Calculated properties

* orthorhombic hafnium tin oxide HfSn3O8 (Cmmm), under biaxial strain of -0.5% in the (001) plane: SevenNet-0 (machine-learned potential) energy relative to the unstrained cell 0.532 meV/atom, mean in-plane stress, positive in tension -1.361 GPa